First-principles data

Task: estimate the GGA-PBE result for ordered Mo0.5W0.5 (P4/mmm).
Answer: Fermi velocity averaged over the Fermi surface 5.926 10⁵ m/s, free-carrier plasma energy averaged over all directions 8.357 eV, intraband plasma energy for polarisation parallel to the basal plane 8.290 eV, ħω_p,c 8.489 eV, ρ_0λ averaged over transport directions 5.462 10⁻¹⁶ Ω m² and resistivity–mean free path product in the basal plane 5.384 10⁻¹⁶ Ω m²

Q: What does GGA-PBE give for CoPd2Pt (Cm) (on the lattice of CoPd2Ni)?
A: The calculated bandgap is 0.00 eV.